First-principles data

## trigonal Pd2Hg [P-3m1, #164], (11-22) surface
r2SCAN+rVV10 results
surface energy: 1.2 J/m²

## monoclinic SmAcBe2O5 [P21/c, #14], (11-1) surface
r²SCAN results
remark: 4f levels left out
ionization potential: 5.2 eV

## monoclinic Ag2NiO3 [C2/m, #12]
r2SCAN+U results
volume: 12 Å³ per atom

## orthorhombic Mn2FeO3 [Cmcm, #63]
r2SCAN+U results
density: 4.76 g/cm³
energy above competing phases: 37 meV/atom